According to r²SCAN, a (100)-oriented surface of tetragonal CdSn4Te5 in I4/m (14.8 Å slab) has an electron work function of 4.20 eV.